Relaxed structures from a DFT study of interstitial F at the Ga core of the perfect 60° dislocation in GaAs (F-43m)

They can include metastable forms and reference structures, such as a clean host or a free molecule. Learned potentials proposed many of the starting structures, and made any amorphous part.

The defect in the dipole's cell (As288FGa288, charge +1), relaxed in r2SCAN:
577
Lattice="18.9511 -19.7375 -0.8986 22.6495 19.7375 0.508 0 0 16.0337" pbc="T T T"
As 23.005 -3.719 0.003
Ga 18.334 -2.879 -0.008
Ga 25.306 -2.882 -0.001
Ga 23.176 -6.181 0.137
As 16.099 -3.753 0.083
As 20.652 -16.859 0.215
Ga 23.033 -16.025 0.209
As 23.193 -13.559 0.237
As 25.608 -10.278 0.228
Ga 20.931 -9.454 0.222
As 20.871 -6.995 0.16
As 27.956 -6.928 0.201
Ga 16.27 -6.191 0.223
As 30.341 -3.457 0.165
Ga 16.147 -16.023 0.28
As 16.285 -13.573 0.333
Ga 25.558 -12.77 0.25
Ga 18.59 -12.736 0.269
As 18.626 -10.283 0.268
Ga 27.954 -9.45 0.266
Ga 30.301 -6.02 0.263
Ga 14.076 -9.471 0.39
As 14.014 -7.052 0.393
Ga 11.643 -3.017 0.419
As 11.137 -0.642 0.385
As 11.79 -10.274 0.517
Ga 32.875 -2.789 0.501
Ga 9.474 -6.367 0.625
As 7.161 -7.047 0.73
As 9.469 -3.986 0.748
As 33.588 -0.362 0.745
As 40.431 -0.436 0.668
Ga 35.996 0.456 0.704
Ga 5.169 -2.856 0.88
As 36.48 2.88 0.859
Ga 32.19 4.011 1
Ga 34.457 7.064 0.97
As 5.711 -0.441 1.076
Ga 8.137 0.33 1.068
Ga 1.206 0.444 1.052
As 8.825 2.741 1.138
As 32.138 6.391 1.07
Ga 29.976 0.943 1.161
As 29.902 3.297 1.166
As 11.316 5.997 1.246
Ga 27.553 7.083 1.241
Ga 29.813 10.285 1.168
Ga 11.359 3.446 1.261
As 25.31 6.188 1.345
Ga 13.651 6.916 1.321
As 13.657 9.438 1.27
As 27.521 9.501 1.261
Ga 16 10.264 1.345
Ga 25.329 13.591 1.344
Ga 25.443 3.745 1.388
As 18.404 6.151 1.401
Ga 20.708 6.982 1.397
As 20.667 9.443 1.374
Ga 22.97 10.281 1.351
As 23.025 12.738 1.383
As 16.062 12.755 1.353
Ga 18.422 13.552 1.399
As 25.501 16.042 1.424
As 14.443 -0.545 1.539
As 16.251 2.833 1.454
As 23.21 2.861 1.49
Ga 18.551 3.685 1.482
As 18.621 16.019 1.462
Ga 20.998 16.864 1.47
As 28.14 -0.451 1.635
As 21.353 -0.442 1.737
Ga 16.671 0.385 1.659
Ga 23.605 0.422 1.713
As 19.517 -3.717 2.019
Ga 21.791 -2.882 1.978
As 26.595 -3.671 2.055
Ga 14.932 -2.929 2.07
Ga 28.954 -2.827 2.093
Ga 19.552 -16.018 2.229
Ga 22.047 -12.734 2.243
As 22.095 -10.269 2.229
Ga 24.425 -9.459 2.223
As 17.423 -7.011 2.228
As 24.386 -6.983 2.157
Ga 19.7 -6.171 2.157
Ga 26.713 -6.153 2.182
As 17.215 -16.878 2.27
As 19.717 -13.561 2.266
As 29.118 -10.324 2.29
Ga 17.49 -9.455 2.278
As 31.476 -6.897 2.303
Ga 15.196 -12.718 2.353
As 15.205 -10.287 2.379
Ga 12.871 -6.26 2.415
As 12.749 -3.849 2.402
Ga 10.641 -9.514 2.546
Ga 33.853 -6.139 2.455
As 34.023 -3.65 2.513
As 10.614 -7.118 2.602
Ga 36.463 -2.867 2.576
As 37.001 -0.437 2.711
Ga 39.381 0.426 2.69
F 31.038 0.475 2.691
Ga 6.072 -6.205 2.758
Ga 8.458 -3.095 2.795
Ga 32.962 0.751 2.811
As 6.155 -3.775 2.859
Ga 35.486 3.811 2.883
As 33.175 3.136 2.999
As 35.551 6.228 2.952
As 9.047 -0.728 3.095
As 2.273 -0.415 3.051
Ga 4.653 0.436 3.078
As 5.209 2.863 3.109
Ga 7.657 3.618 3.137
Ga 30.994 7.128 3.103
Ga 28.737 3.913 3.249
As 7.762 6.109 3.16
As 28.716 6.322 3.232
Ga 10.141 6.883 3.23
As 30.965 9.525 3.152
As 12.668 2.703 3.303
As 14.878 6.119 3.349
As 24.111 9.456 3.347
Ga 12.487 10.307 3.254
Ga 26.389 10.312 3.281
As 26.422 12.745 3.332
Ga 13.144 0.232 3.421
As 26.586 2.91 3.405
Ga 14.987 3.633 3.416
As 21.88 6.161 3.406
Ga 17.205 6.963 3.392
Ga 24.157 7.008 3.357
As 17.178 9.441 3.359
Ga 19.506 10.262 3.379
As 19.57 12.728 3.401
Ga 21.899 13.564 3.397
Ga 24.432 16.89 3.445
As 19.765 2.858 3.51
Ga 22.037 3.705 3.481
As 22.095 16.023 3.465
As 17.894 -0.447 3.711
As 24.846 -0.431 3.744
Ga 20.151 0.411 3.699
Ga 27.078 0.505 3.665
As 23.015 -3.708 4.011
Ga 18.335 -2.88 4.001
Ga 25.319 -2.871 4.014
Ga 23.182 -6.172 4.145
As 16.1 -3.753 4.092
As 20.654 -16.858 4.225
Ga 23.034 -16.025 4.218
As 23.194 -13.559 4.246
As 25.608 -10.278 4.237
Ga 20.933 -9.451 4.231
As 20.876 -6.99 4.169
As 27.957 -6.928 4.21
Ga 16.27 -6.192 4.232
As 30.336 -3.447 4.186
Ga 16.141 -16.026 4.287
As 16.285 -13.574 4.343
Ga 25.558 -12.769 4.259
Ga 18.59 -12.735 4.279
As 18.628 -10.281 4.277
Ga 27.954 -9.449 4.276
Ga 30.298 -6.006 4.275
Ga 14.074 -9.473 4.399
As 14.013 -7.053 4.401
Ga 11.643 -3.016 4.427
As 11.136 -0.641 4.393
As 11.789 -10.28 4.526
Ga 32.876 -2.761 4.503
Ga 9.474 -6.366 4.634
As 7.161 -7.045 4.738
As 40.44 -0.438 4.686
Ga 35.983 0.446 4.746
As 9.469 -3.985 4.756
As 33.58 -0.351 4.822
Ga 5.167 -2.856 4.889
As 36.477 2.875 4.863
Ga 34.454 7.055 4.98
As 5.706 -0.441 5.086
Ga 8.134 0.329 5.077
Ga 1.21 0.445 5.063
As 8.824 2.741 5.147
Ga 32.133 3.988 5.063
As 32.139 6.372 5.078
As 29.908 3.121 5.191
Ga 29.813 10.287 5.179
Ga 11.358 3.446 5.27
As 11.315 5.998 5.255
Ga 13.65 6.917 5.33
Ga 27.555 7.088 5.255
As 13.657 9.439 5.28
As 27.521 9.505 5.269
Ga 25.439 3.741 5.415
As 18.404 6.152 5.41
As 25.314 6.187 5.355
Ga 20.709 6.983 5.407
As 20.667 9.444 5.384
Ga 16 10.265 5.355
Ga 22.971 10.282 5.36
As 23.024 12.739 5.393
As 16.063 12.754 5.366
Ga 18.422 13.552 5.409
Ga 25.329 13.589 5.354
As 25.499 16.041 5.435
As 14.444 -0.545 5.547
As 16.252 2.833 5.463
As 23.207 2.858 5.499
Ga 18.554 3.686 5.49
As 18.623 16.018 5.476
Ga 20.999 16.864 5.482
As 21.369 -0.442 5.737
As 28.284 -0.361 5.731
Ga 16.672 0.385 5.667
Ga 23.626 0.42 5.708
As 19.519 -3.716 6.027
Ga 21.793 -2.882 5.985
As 26.603 -3.66 6.061
Ga 14.932 -2.928 6.078
Ga 28.944 -2.776 6.111
Ga 30.275 0.895 6.051
Ga 19.549 -16.018 6.237
As 22.096 -10.268 6.237
Ga 24.426 -9.455 6.231
As 17.423 -7.011 6.235
As 24.389 -6.978 6.165
Ga 19.701 -6.17 6.165
Ga 26.715 -6.142 6.189
As 17.212 -16.879 6.278
As 19.716 -13.561 6.275
Ga 22.047 -12.733 6.251
As 29.118 -10.324 6.299
Ga 17.489 -9.456 6.286
As 31.474 -6.894 6.312
Ga 15.19 -12.722 6.361
As 15.203 -10.29 6.387
Ga 12.872 -6.261 6.423
As 12.749 -3.849 6.41
Ga 33.85 -6.131 6.465
As 34.011 -3.645 6.522
Ga 10.641 -9.514 6.553
As 10.614 -7.118 6.61
Ga 36.452 -2.869 6.587
As 37.008 -0.443 6.733
Ga 39.38 0.425 6.704
Ga 6.072 -6.206 6.767
Ga 8.458 -3.095 6.803
Ga 32.567 0.739 6.815
As 6.155 -3.776 6.867
Ga 35.476 3.798 6.886
As 33.186 3.088 7.01
As 35.547 6.218 6.96
As 9.046 -0.729 7.103
As 2.268 -0.414 7.066
Ga 4.65 0.437 7.091
As 5.208 2.863 7.119
Ga 7.657 3.618 7.146
Ga 30.995 7.125 7.106
Ga 28.754 3.927 7.192
As 7.762 6.109 7.169
As 28.715 6.328 7.24
Ga 10.141 6.884 7.239
As 30.967 9.524 7.16
As 12.667 2.703 7.311
Ga 12.486 10.31 7.263
Ga 26.392 10.306 7.293
As 26.424 12.741 7.341
Ga 13.143 0.232 7.428
As 26.599 2.916 7.419
Ga 14.987 3.633 7.423
As 14.878 6.12 7.357
As 21.882 6.159 7.414
Ga 17.204 6.965 7.401
Ga 24.159 7.008 7.364
As 17.177 9.443 7.369
As 24.112 9.456 7.355
Ga 19.505 10.264 7.388
As 19.567 12.731 7.412
Ga 21.897 13.565 7.407
As 19.765 2.857 7.518
Ga 22.037 3.704 7.49
As 22.092 16.024 7.478
Ga 24.429 16.892 7.455
As 17.901 -0.446 7.716
Ga 20.162 0.411 7.702
Ga 27.04 0.497 7.683
As 24.822 -0.435 7.758
As 23.014 -3.71 8.019
Ga 18.336 -2.879 8.009
Ga 25.317 -2.871 8.017
As 16.1 -3.753 8.1
As 20.65 -16.859 8.235
Ga 23.032 -16.025 8.228
As 25.608 -10.277 8.245
Ga 20.931 -9.452 8.239
As 20.875 -6.991 8.177
As 27.956 -6.925 8.217
Ga 16.27 -6.192 8.239
Ga 23.181 -6.173 8.153
As 30.333 -3.44 8.191
Ga 16.134 -16.03 8.294
As 16.282 -13.577 8.35
As 23.193 -13.559 8.255
Ga 25.557 -12.768 8.268
Ga 18.587 -12.737 8.286
As 18.627 -10.283 8.285
Ga 27.953 -9.446 8.283
Ga 30.296 -6 8.282
Ga 14.073 -9.474 8.406
As 14.013 -7.054 8.409
Ga 11.643 -3.017 8.435
As 11.136 -0.642 8.399
As 11.788 -10.283 8.533
Ga 32.866 -2.744 8.514
Ga 9.474 -6.367 8.642
As 7.161 -7.047 8.747
As 40.424 -0.436 8.708
Ga 35.914 0.449 8.723
As 9.469 -3.986 8.764
As 33.506 -0.323 8.769
Ga 5.169 -2.856 8.897
As 36.471 2.869 8.866
Ga 32.139 3.98 9.037
Ga 34.449 7.052 8.984
As 5.71 -0.441 9.094
Ga 8.136 0.33 9.085
Ga 1.201 0.445 9.08
As 32.135 6.365 9.084
As 8.825 2.741 9.155
As 29.901 3.126 9.168
Ga 29.813 10.285 9.186
Ga 11.358 3.447 9.278
As 11.316 5.998 9.263
Ga 13.651 6.918 9.338
Ga 27.562 7.075 9.268
As 13.656 9.44 9.287
As 27.523 9.495 9.283
Ga 25.444 3.747 9.417
As 18.403 6.151 9.417
As 25.314 6.19 9.365
Ga 20.707 6.982 9.412
As 20.667 9.444 9.39
Ga 15.999 10.269 9.365
Ga 22.97 10.281 9.366
As 23.025 12.738 9.399
As 16.059 12.76 9.376
Ga 18.419 13.555 9.42
Ga 25.328 13.592 9.359
As 25.5 16.043 9.441
As 16.25 2.833 9.469
As 23.211 2.861 9.509
Ga 18.551 3.685 9.497
As 18.612 16.022 9.491
Ga 20.99 16.864 9.494
As 14.442 -0.547 9.552
As 21.363 -0.441 9.749
As 28.269 -0.364 9.742
Ga 16.669 0.384 9.67
Ga 23.619 0.422 9.722
As 19.519 -3.717 10.035
Ga 21.792 -2.881 9.992
Ga 30.255 0.904 10.039
As 26.598 -3.661 10.067
Ga 14.931 -2.929 10.085
Ga 28.937 -2.777 10.114
Ga 19.544 -16.019 10.246
As 22.095 -10.269 10.245
Ga 24.425 -9.456 10.239
As 17.422 -7.012 10.244
As 24.387 -6.98 10.173
Ga 19.7 -6.171 10.173
Ga 26.713 -6.143 10.196
As 17.203 -16.881 10.286
As 19.713 -13.562 10.283
Ga 22.045 -12.734 10.259
As 29.118 -10.323 10.306
Ga 17.488 -9.457 10.294
As 31.472 -6.893 10.318
Ga 15.187 -12.723 10.367
As 15.202 -10.291 10.395
Ga 12.871 -6.262 10.431
As 12.748 -3.85 10.418
Ga 33.845 -6.123 10.476
As 33.995 -3.63 10.537
Ga 10.64 -9.517 10.56
As 10.614 -7.12 10.618
Ga 36.433 -2.862 10.6
As 36.929 -0.426 10.739
Ga 39.337 0.428 10.717
Ga 6.072 -6.205 10.774
Ga 8.46 -3.094 10.811
Ga 32.538 0.736 10.795
As 6.157 -3.775 10.875
Ga 35.469 3.797 10.884
As 33.179 3.08 11.001
As 35.544 6.217 10.966
As 9.049 -0.728 11.111
As 2.277 -0.417 11.07
Ga 4.656 0.436 11.097
As 5.21 2.863 11.127
Ga 30.996 7.122 11.109
Ga 7.658 3.618 11.154
Ga 28.767 3.887 11.203
As 7.762 6.11 11.177
Ga 10.141 6.884 11.247
As 30.965 9.521 11.168
As 12.668 2.702 11.319
As 28.724 6.3 11.255
Ga 12.486 10.311 11.27
Ga 26.387 10.318 11.293
As 26.422 12.749 11.346
Ga 13.145 0.232 11.436
As 26.596 2.916 11.43
Ga 14.987 3.632 11.432
As 14.878 6.119 11.365
As 21.878 6.162 11.42
Ga 17.204 6.963 11.408
Ga 24.154 7.009 11.37
As 17.178 9.441 11.375
As 24.11 9.458 11.363
Ga 19.506 10.261 11.396
As 19.57 12.727 11.418
Ga 21.899 13.562 11.414
As 19.762 2.858 11.525
Ga 22.033 3.707 11.495
As 22.095 16.02 11.483
Ga 24.432 16.889 11.462
As 17.887 -0.449 11.72
Ga 20.141 0.41 11.703
Ga 27.042 0.502 11.691
As 24.823 -0.433 11.77
As 23.012 -3.71 12.028
Ga 18.333 -2.881 12.016
Ga 25.313 -2.87 12.023
As 16.098 -3.755 12.108
As 20.651 -16.859 12.24
Ga 23.033 -16.025 12.234
Ga 20.931 -9.452 12.247
As 20.875 -6.992 12.186
As 27.951 -6.93 12.225
Ga 16.268 -6.194 12.248
Ga 23.18 -6.174 12.161
As 30.314 -3.455 12.2
Ga 16.135 -16.027 12.303
As 23.193 -13.559 12.262
Ga 25.557 -12.77 12.275
Ga 18.587 -12.737 12.295
As 18.626 -10.283 12.293
As 25.607 -10.279 12.253
Ga 27.952 -9.45 12.292
Ga 30.29 -6.013 12.29
As 16.279 -13.575 12.358
Ga 14.072 -9.476 12.414
As 14.012 -7.056 12.417
Ga 11.644 -3.016 12.444
As 11.138 -0.642 12.409
As 11.787 -10.285 12.541
Ga 32.822 -2.758 12.533
Ga 9.474 -6.366 12.649
As 40.432 -0.44 12.694
As 7.161 -7.045 12.754
As 9.47 -3.985 12.772
As 33.39 -0.31 12.805
Ga 35.875 0.469 12.76
Ga 5.169 -2.856 12.905
As 36.462 2.878 12.875
Ga 32.148 3.98 13.023
Ga 34.45 7.05 12.99
As 5.712 -0.442 13.102
Ga 8.138 0.329 13.094
Ga 1.206 0.444 13.077
As 32.134 6.365 13.091
As 8.825 2.742 13.163
As 29.933 3.084 13.196
Ga 27.546 7.1 13.249
Ga 29.813 10.287 13.192
Ga 11.359 3.446 13.286
As 11.316 5.998 13.271
Ga 13.651 6.916 13.346
As 13.657 9.438 13.294
As 27.517 9.513 13.279
Ga 25.44 3.747 13.427
As 18.403 6.151 13.426
As 25.308 6.191 13.369
Ga 20.707 6.982 13.422
As 20.667 9.443 13.4
Ga 16 10.265 13.37
Ga 22.97 10.281 13.375
As 23.026 12.737 13.408
As 16.062 12.756 13.378
Ga 18.422 13.552 13.424
Ga 25.329 13.59 13.37
As 16.251 2.832 13.479
As 23.204 2.865 13.514
Ga 18.551 3.685 13.505
As 18.618 16.018 13.487
As 25.502 16.041 13.45
Ga 20.995 16.861 13.496
As 14.443 -0.546 13.563
As 21.333 -0.447 13.745
As 28.266 -0.367 13.749
Ga 16.671 0.384 13.682
Ga 23.575 0.423 13.705
As 19.515 -3.719 14.044
Ga 21.787 -2.884 13.999
As 26.595 -3.662 14.076
Ga 14.931 -2.929 14.094
Ga 28.935 -2.788 14.13
Ga 24.425 -9.457 14.247
As 24.387 -6.98 14.182
Ga 19.698 -6.173 14.181
Ga 26.714 -6.146 14.206
As 17.208 -16.879 14.292
Ga 19.548 -16.018 14.252
As 19.715 -13.561 14.291
Ga 22.046 -12.734 14.267
As 22.095 -10.269 14.253
As 29.118 -10.325 14.314
Ga 17.488 -9.457 14.303
As 17.421 -7.013 14.252
As 31.476 -6.901 14.323
Ga 30.198 0.922 14.267
Ga 15.191 -12.72 14.377
As 15.202 -10.289 14.404
Ga 12.872 -6.261 14.439
As 12.749 -3.849 14.427
Ga 33.851 -6.136 14.477
As 34.009 -3.645 14.524
Ga 10.641 -9.514 14.567
As 10.614 -7.118 14.626
Ga 36.45 -2.871 14.598
As 36.982 -0.439 14.711
Ga 39.37 0.427 14.703
Ga 6.072 -6.206 14.783
Ga 8.459 -3.095 14.819
As 6.157 -3.776 14.884
Ga 32.606 0.779 14.916
Ga 35.499 3.805 14.906
As 33.189 3.119 15.007
As 35.544 6.224 14.977
As 9.049 -0.729 15.12
As 2.273 -0.415 15.075
Ga 4.654 0.436 15.104
As 5.209 2.863 15.134
Ga 30.992 7.126 15.114
Ga 7.658 3.618 15.162
Ga 28.749 3.956 15.17
As 7.762 6.109 15.185
As 28.702 6.35 15.235
As 30.966 9.524 15.174
As 12.668 2.702 15.328
Ga 10.141 6.883 15.255
Ga 12.487 10.305 15.278
Ga 26.39 10.31 15.306
Ga 13.144 0.232 15.446
As 26.604 2.909 15.428
Ga 14.987 3.632 15.441
As 14.878 6.119 15.374
As 21.88 6.16 15.431
Ga 17.204 6.963 15.417
Ga 24.156 7.01 15.379
As 17.178 9.441 15.383
As 24.11 9.458 15.372
Ga 19.506 10.261 15.404
As 19.57 12.728 15.425
As 26.424 12.744 15.357
Ga 21.899 13.563 15.422
As 19.762 2.857 15.535
Ga 22.033 3.705 15.506
As 22.096 16.021 15.49
Ga 24.432 16.89 15.469
Ga 26.925 0.461 15.644
As 24.731 -0.457 15.75
As 17.894 -0.447 15.735
Ga 20.151 0.411 15.721
